First-principles data

r2SCAN+U+rVV10 gives trigonal Cs3Cu2CdBr9 (#164) an interband contribution to ε2 at 0.5 eV of 14, an interband contribution to ε2 at 0.75 eV of 9.4, an interband contribution to ε2 at 1 eV of 2.7, an interband contribution to ε2 at 1.25 eV of 1.9, an interband contribution to ε2 at 1.5 eV of 1.5 and an interband contribution to ε2 at 2 eV of 0.57.
DFT (r2SCAN) gives orthorhombic La5RhZn2 (#55) an interband contribution to ε2 at 3 eV of 8.7 and an interband contribution to ε2 at 5 eV of 5.6.
DFT (r2SCAN) gives tetragonal La2MgZrO (#123) an interband contribution to ε2 at 0.5 eV of 53, an interband contribution to ε2 at 0.75 eV of 35, an interband contribution to ε2 at 1 eV of 30, an interband contribution to ε2 at 1.25 eV of 26, an interband contribution to ε2 at 1.5 eV of 21 and an interband contribution to ε2 at 2 eV of 25.
DFT (r2SCAN) predicts that monoclinic Sc3Cu8 (#12) has an interband contribution to ε2 at 0.5 eV of 53, an interband contribution to ε2 at 0.75 eV of 42, an interband contribution to ε2 at 1 eV of 41, an interband contribution to ε2 at 1.25 eV of 26, an interband contribution to ε2 at 1.5 eV of 20 and an interband contribution to ε2 at 2 eV of 14.